First-principles data

formula & space group & system & functional & remark & result \\
\hline
cubic AlPdHf(1 1 0) & F-43m & film thickness 4.3 Å & DFT (LDA) & - & density of states within about 0.2 eV of the Fermi level 1.248 states/eV per atom \\
IrCo3Si4 & R3 & Ni substituting for Co, 16.7% Ni & DFT-PBEsol & - & theoretical gap between filled and empty levels 0.000 eV \\
Ba2HfZrO6 & P4/mmm & N substituting for O (next to 1 Hf and 1 Zr), 8.33% N & DFT-PBEsol & - & lattice constant a 4.169 Å; lattice constant c 8.443 Å; mean distance from the doped site to its 2 nearest neighbours 2.149 Å; change in volume per atom 0.996 % \\
CuAl3 & C2/m & B substituting for Al (next to 9 Al and 3 Cu), 1 in 27 & DFT-PBE & doubtful: it includes the strain energy of another functional's geometry & substitution energy 2.2 eV \\